Calculated properties

Crystal	Symmetry	System	Theory	Remark	Net magnetic moment [μB/atom]
Sr2HfMnO6 (strontium hafnium manganese oxide)	No. 123	+2.4% biaxial strain in the (001) plane, other dimensions held	RPBE	not the ground state	0.30
Mo3ReS4Se4	No. 156	at 2 GPa	LDA	-	0.00
Cs2NaCoF6	Fm-3m	-0.5% uniaxial strain along [111]	PBE	-	0.40
Ca3Mn2O7	Cmc21	+1.5% uniaxial strain along [001]	PBEsol	-	0.50